Computed values

gaseous BMe2(CH2tBu) (name: dimethyl(neopentyl)borane) was studied in ωB97M-V without VV10//ωB97X-D3(BJ), where its dipole moment equals 0.13 D.

The reaction O-H* + (O)2Si(SiCl3)Cl* → (O)3Si(SiCl3)* + HCl (later ligand exchange; following O-H* + Si2Cl6 → O-Si(SiCl3)Cl2* + HCl and then O-H* + O-Si(SiCl3)Cl2* → (O)2Si(SiCl3)Cl* + HCl; the grafted Si is bonded to two O of the surface; SiCl3 = trichlorosilyl) on amorphous SiO2 with 4.1 OH/nm² (1.45 nm² cell) was studied in r²SCAN+rVV10 (remark: one patch of a glass that a learned potential made), where its zero-point correction to the activation barrier equals -0.08 eV.

An O atom (bonded to 3 Ga; 3.57 Å from the defect) at interstitial H (charge +1; as a hydroxyl; nearest metals In at 2.4 Å, Ga at 2.5 Å, Ga at 2.6 Å, Ga at 2.8 Å and Ga at 3.0 Å) in non-crystalline In–Ga–Zn oxide with [In]:[Ga]:[Zn] = 1:4:1 was studied in r²SCAN (remark: not checked against measurements; a learned potential made the glass; without the cell's charged background, about 0.2 eV higher per unit of positive charge; with the core hole its sign may differ), where its initial-state O 1s binding-energy shift (relative to its element's mean in the defect-free film) equals -0.49 eV and its initial-state O 1s binding-energy shift (relative to the same atom without the defect) equals 0.07 eV.

Within r²SCAN-D4//PBE0-D3(BJ), the gas-phase reaction Al(C2H5)2(hfac) → AlH(C2H5)(hfac) + C2H4 (hfac: hexafluoroacetylacetonate) (remark: not checked against measurements) is found to have a reaction enthalpy at 298 K of 131.4 kJ/mol.

Within optB88-vdW//rev-vdW-DF2, the bond-breaking step CH3CH2OH* → CH3CH2O* + hydrogen adatom on rhodium (111) with a preadsorbed CO density of 9.9 nm⁻² (1.01 nm² cell) (remark: not checked against measurements) is found to have a reaction energy (each species adsorbed separately) of 0.45 eV.

the gas-phase dissociation SF3Cl → SF2Cl + F was studied in B2GP-PLYP-D3(BJ)//ωB97X-D3(BJ) (remark: not checked against measurements), where its bond dissociation energy at 0 K equals 3.62 eV.

YH3 → YH2 + H (gas phase) was studied in r²SCAN-D4//ωB97X-D3(BJ) (remark: not checked against measurements), where its bond dissociation energy at 0 K equals 2.93 eV.

Within rev-vdW-DF2, an adlayer of NO on Si-terminated C49-TiSi2(021) (axes a < c < b) (1.36 nm² cell) (remark: at best metastable in rev-vdW-DF2) is found to have a work function (3.7 per nm²) of 4.87 eV and a mean Bader charge per adsorbate (3.7 per nm²) of -2.17 e.

an isolated pair of neutral Ge and W atoms (lowest electronic state found, relative to the separate atoms) was studied in scalar-relativistic CCSD(T) (remark: not checked against measurements; lacks spin-orbit coupling, which matters here; less sure, as one determinant describes the pair poorly), where its interaction energy (1.3 Å apart) equals 45.52 eV.

Within r²SCAN with a full core hole, an O atom (of a hydroxyl; neighbours Zn at 2.07 Å (which has 5 O), Zn at 2.09 Å (5 O), In at 2.26 Å (7 O); H at 0.988 Å; 0.99 Å from the defect) at interstitial H (charge +1; as a hydroxyl; nearest metals Zn at 2.2 Å, Zn at 2.4 Å, Zn at 2.7 Å, In at 2.7 Å and In at 2.9 Å) in amorphous InGaZnO4 (1 eV broadening, energy scale calibrated to ZnO's measured peak) (remark: not checked against measurements; a learned potential made the glass) is found to have a peak cross-section of the O K-edge absorption (the only peak) of 1.49 Mb.

the symmetric tilt grain boundary in hcp Zr with tilt axis [1-210] and grain boundary plane (10-13) was studied in PBEsol + Landauer transport (remark: the same calculation in r2SCAN missed its lab check), where its specific resistance equals 2.41 fΩ m², its mean electron reflection probability equals 59.7 % and its Landauer conductance per area equals 0.2474 ×10¹⁵ S/m².

Within transition-state theory on optB88-vdW//r²SCAN+rVV10, the reaction SiMe2(NMe2)2 → C6H17N2Si* + H* (by C-H scission, on the surface's metal atoms; SiMe2(NMe2)2 = bis(dimethylamino)dimethylsilane) on bare TiN(100) slab (1.16 nm² cell, gas at 10 Pa) (remark: r2SCAN+rVV10 missed its lab check on sticking probabilities; assumes that the H is carried off; with estimated vibrations) is found to have a log10 of the net rate per site in s⁻¹, ignoring competing reactions (150 °C) of -7.9, a log10 of the net rate per site in s⁻¹, ignoring competing reactions (250 °C) of -7.4, a log10 of the net rate per site in s⁻¹, ignoring competing reactions (350 °C) of -7.1 and a log10 of the net rate per site in s⁻¹, ignoring competing reactions (450 °C) of -6.8.

C2H5 adsorbed on Si-terminated hexagonal MoSi2(10-11) was studied in rev-vdW-DF2, where its net Bader charge on the adsorbate equals -0.59 e, its work function change on adsorption (one adsorbate per 1.07 nm²) equals -0.42 eV and its highest harmonic wavenumber of the adsorbate equals 2998 cm-1.

Within DLPNO-CCSD(T)/CBS//B3LYP-D4 plus ωB97M-V/SMD solvation, the aqueous cleavage of the Si-Si bond of SiH3-SiH3 (a cluster model of silicon) by HF (3 further explicit waters, etchant at 1 mol/L, associative path) (remark: this method missed its lab check) is found to have a Gibbs energy of the reactant complex relative to the separated reactants (25 °C) of 30.6 kJ/mol, a Gibbs energy of the intermediate relative to the separated reactants (adduct, 25 °C) of 100.0 kJ/mol, a Gibbs energy of the second transition state relative to the separated reactants (Si-Si breaks and 2 H transfers, 25 °C) of 124.0 kJ/mol and a Gibbs energy of the product complex relative to the separated reactants (25 °C) of -58.0 kJ/mol.

An O atom (bonded to 3 In and 1 Zn at 1.93 to 2.30 Å) in non-crystalline In–Ga–Zn oxide with [In]:[Ga]:[Zn] = 3:2:1 (defect-free, quenched sample 1) was studied in HSE06 on r²SCAN geometries (remark: such values missed their lab check; a learned potential made the glass; the sign means little, as η is near 1), where its quadrupole coupling C_Q of ¹⁷O equals -2.18 MHz.

Within HSE06, an oxygen–vacancy defect pair (O_N–V_Al) in wurtzite aluminum nitride (P6_3mc, #186) (charge 0, spin 1, about Cs symmetry, nucleus: Al with 4 N at 1.82 to 1.92 Å, 3.14 Å from the atom with the most spin, mean of 2 alike) (remark: the isotropic part lacks core polarization) is found to have a principal ²⁷Al hyperfine value (smallest in size) of -4.25 MHz, a principal ²⁷Al hyperfine value (middle in size) of -4.56 MHz and a principal ²⁷Al hyperfine value (largest in size) of -5.13 MHz.